Calculated properties

NiF2 (bulk) (P42/mnm), etch reaction NiF2(s) + PMe3(g) → NiF2(PMe3)(g)
functional: r2SCAN+rVV10
remark: a structure isn't fully relaxed; another spin state is close in energy
overall reaction energy per atom removed: 1.91 eV